MACE-MPA-0 (machine-learned potential) run on Ga3AlP2As2 (0 1 0) surface (Cm, no. 8), 6.0 Å film finished: surface energy σ = 0.67 J m-2
PBE run on PdNiGeSi (0 1 0) surface (Pmn21, no. 31), 11.5 Å film finished: surface energy σ = 1.28 J m-2
PBE run on RuCoAl2 (1 1 0) surface (P4/mmm, no. 123), 10.3 Å film (remark: doubtful: it includes the strain energy of another functional's geometry) finished: surface energy σ = 2.17 J m-2
LDA run on RbNaF2 (1 1 0) surface (P4/mmm, no. 123), 7.9 Å film finished: surface energy σ = 0.16 J m-2
rSCAN run on vacancy-ordered double perovskite Rb2SnBr6 (Fm-3m), (111) surface, 18.4 Å film (remark: doubtful: it includes the strain energy of another functional's geometry) finished: surface energy σ = 0.07 J m-2
PBEsol run on hafnium oxide (0 1 0) surface (Pca21, no. 29), 10.1 Å film (remark: doubtful: it includes the strain energy of another functional's geometry) finished: surface energy σ = 1.93 J m-2
MACE-MPA-0 (machine-learned potential) run on LaNiZnSi (1 0 0) surface (Cmmm, no. 65), 10.4 Å film finished: surface energy σ = 1.13 J m-2
SevenNet-0 (machine-learned potential) run on CoCu (11-20) surface (R-3m, no. 166), 3.7 Å film finished: surface energy σ = 2.05 J m-2
LDA run on lautite (CuAsS) (Pnma, no. 62), (1 0 0) slab, 22.3 Å film finished: surface energy σ = 0.62 J m-2
r2SCAN run on calcium metavanadate (1 1 0) surface (C2/m, no. 12), 3.5 Å film (remark: doubtful: it includes the strain energy of another functional's geometry) finished: surface energy σ = 0.46 J m-2
EAM (force field) run on CuFe (11-20) surface (R-3m, no. 166), 4.9 Å film finished: surface energy σ = 1.70 J m-2
PBE run on W2MoSi6 (C222), (001) surface, 13.2 Å film (remark: doubtful: it includes the strain energy of another functional's geometry) finished: surface energy σ = 2.00 J m-2
r2SCAN run on SrAuSi3 (I4mm), (100) surface, 4.4 Å film finished: surface energy σ = 0.78 J m-2
SevenNet-0 (machine-learned potential) run on Pt2GeSi (P21/m), (010) surface, 7.3 Å film finished: surface energy σ = 0.82 J m-2
PBE run on body-centered cubic tantalum (1 1 0) surface, 7.0 Å film finished: surface energy σ = 2.36 J m-2 [measured: Ta (bcc, Im-3m): mean surface energy = 2.8 J/m²]
revPBE run on Ga5AsSb4 (1 0 0) surface (I-4m2, no. 119), 6.5 Å film (remark: doubtful: it includes the strain energy of another functional's geometry) finished: surface energy σ = 0.42 J m-2